crystal & space group & case & functional & result \\
\hline
TaPtTe5 & Cmcm & - & r²SCAN+D3(BJ) & DOS near E$_{F}$ (about ±0.4 eV) 0.266 states/eV per atom \\
V3NbHf2N6 & P3m1 & - & TM & DOS near E$_{F}$ (about ±0.4 eV) 0.584 states/eV per atom \\
Ni$_{4}$PdIrGe$_{4}$Si$_{2}$ & I4mm, no. 107 & +1.6% biaxial strain in the (100) plane & r²SCAN+rVV10+SOC & DOS near E$_{F}$ (about ±0.4 eV) 0.462 states/eV per atom \\
Co$_{6}$PtIrSi$_{4}$ & Pm, no. 6 & - & mBEEF & DOS near E$_{F}$ (about ±0.4 eV) 0.526 states/eV per atom; electron spin polarization in an energy window around E$_{F}$ -11.39 %; largest on-site spin moment 1.197 μ_B \\